Simulation summary

Compound & Space group & System & Method & Result \\
\hline
HgSTe$_{3}$Zn$_{3}$ & #160 & - & r2SCAN & V/N 28 A^3/atom \\
cadmium metaborate & #66 & -0.8% uniaxial strain along [100] & PBEsol & frequency of the lowest Γ-point optical mode (negative values denote imaginary frequencies) 43.17 cm⁻¹; mean electronic dielectric constant ε$_{∞}$ 3.532; long-wavelength refractive index n$_{∞}$ averaged over polarisation directions 1.879 \\